Simulation summary

Sc6Sn2C [Fm-3m], on the lattice of Sc6Sn2O | r²SCAN | mean density of states in a window of roughly ±0.2 eV centred on E_F: 1.014 states/eV per atom
Zr₂TiNb₆ [Fmmm, No. 69] | WC | mean density of states in a window of roughly ±0.2 eV centred on E_F: 1.588 states/eV per atom
Ga2FeAsS3 [Cm], on the lattice of Ga2AlAsS3 | PBEsol | mean density of states in a window of roughly ±0.2 eV centred on E_F: 0.627 states/eV per atom | spin polarization near E_F: -26.46 % | largest atomic spin magnetic moment: 2.928 μ_B
Zr4AgCu [P4/mmm] | r²SCAN | mean density of states in a window of roughly ±0.2 eV centred on E_F: 0.590 states/eV per atom
Ba4Cu [Pm-3m] | LDA | mean density of states in a window of roughly ±0.2 eV centred on E_F: 1.116 states/eV per atom
HfRu3B [Pm-3m] | AM05 | mean density of states in a window of roughly ±0.2 eV centred on E_F: 0.568 states/eV per atom
TaTiNi₂Ge₄ [P4mm, No. 99], under 10 GPa pressure | HSE06 | mean density of states in a window of roughly ±0.2 eV centred on E_F: 0.229 states/eV per atom | spin polarization near E_F: -14.14 % | largest atomic spin magnetic moment: 0.611 μ_B
SrAgP [P-6m2] | PBEsol | mean density of states in a window of roughly ±0.2 eV centred on E_F: 0.203 states/eV per atom | mean carrier speed at the Fermi energy: 3.604 10⁵ m/s | shear modulus (VRH average): 35.90 GPa | Hill-averaged Young's modulus: 90.70 GPa | C11: 140.7 GPa | C12: 59.48 GPa
Zr₂AuZn [P4/mmm, No. 123] | vdW-DF3-opt2 | mean density of states in a window of roughly ±0.2 eV centred on E_F: 0.981 states/eV per atom | mean carrier speed at the Fermi energy: 3.510 10⁵ m/s
A15 V3Ir [Pm-3n], -3% uniaxial strain along [001] | r²SCAN | mean density of states in a window of roughly ±0.2 eV centred on E_F: 0.542 states/eV per atom | energy relative to the unstrained structure: 17.13 meV/atom | axial stress under uniaxial loading (tensile positive): -13.63 GPa
ordered InP₀.₅Sb₀.₅ [R3m, No. 160] | HSE06 | mean density of states in a window of roughly ±0.2 eV centred on E_F: 0.019 states/eV per atom
Ti₆N [P3̄1m, No. 162], (0001) plane strained biaxially by +1% | PBEsol | mean density of states in a window of roughly ±0.2 eV centred on E_F: 0.900 states/eV per atom | energy relative to the unstrained structure: 2.446 meV/atom | mean biaxial stress (tension positive): 2.548 GPa
IrGe₂ [Pnnm, No. 58] | GAM | mean density of states in a window of roughly ±0.2 eV centred on E_F: 0.416 states/eV per atom
ScGa₂Al₃ [P4̄m2, No. 115] | r2SCAN+SOC | mean density of states in a window of roughly ±0.2 eV centred on E_F: 0.439 states/eV per atom
Ga₂AlN₂P [P3m1, No. 156], (112̄0) plane strained biaxially by -1% | HSEsol | mean density of states in a window of roughly ±0.2 eV centred on E_F: 0.039 states/eV per atom
LaNiPdAs₂ [I4̄m2, No. 119], (110) plane strained biaxially by +1.5% | HSE06 | mean density of states in a window of roughly ±0.2 eV centred on E_F: 0.276 states/eV per atom | energy relative to the unstrained structure: 4.145 meV/atom | mean biaxial stress (tension positive): 2.299 GPa
ZrNi₂P₂ [P3̄m1, No. 164] | SCAN+rVV10 | mean density of states in a window of roughly ±0.2 eV centred on E_F: 0.714 states/eV per atom
HfZr₃CN₃ [Pm3̄m, No. 221] | LDA | mean density of states in a window of roughly ±0.2 eV centred on E_F: 0.276 states/eV per atom
MnRuAl [P4/nmm] | vdW-DF | mean density of states in a window of roughly ±0.2 eV centred on E_F: 1.071 states/eV per atom
Hf₃Si₂ [P4/mbm, No. 127], -3% (110) biaxial strain, out-of-plane dimension fixed | OFR2 | mean density of states in a window of roughly ±0.2 eV centred on E_F: 0.662 states/eV per atom | energy relative to the unstrained structure: 39.02 meV/atom | mean biaxial stress (tension positive): -12.21 GPa
ordered Ta₀.₅Nb₁.₅CP [P3m1, No. 156] | mBEEF | mean density of states in a window of roughly ±0.2 eV centred on E_F: 0.310 states/eV per atom
TaNbAsN [Pmm2] | LDA | mean density of states in a window of roughly ±0.2 eV centred on E_F: 0.135 states/eV per atom
Ti4WCu3 [P4/mmm], on the lattice of Ti4WZn3 | HSE06 | mean density of states in a window of roughly ±0.2 eV centred on E_F: 0.589 states/eV per atom | spin polarization near E_F: 3.81 % | largest atomic spin magnetic moment: 1.058 μ_B
VCu [Pm3̄m, No. 221], fixed VRu cell | HSE06 | mean density of states in a window of roughly ±0.2 eV centred on E_F: 0.395 states/eV per atom | mean carrier speed at the Fermi energy: 2.298 10⁵ m/s